Computed values

| crystal | symmetry | theory | result |
|---|---|---|---|
| BiSb2Te4 | R-3m, rhombohedral | r2SCAN+rVV10 | formation energy from the elements -0.10 eV/atom |
| ordered Mg0.25Cd0.75Se | P-43m, cubic | the study of doping limits (r2SCAN+rVV10, against HSE06's band edges) | depth of the n-type pinning level below the bottom of the conduction band -0.63 eV; p-type doping limit above the VBM 0.08 eV |